With MACE-MPA-0 (machine-learned potential), we obtain for NbTaCo [Imma] a bulk modulus of 203 GPa.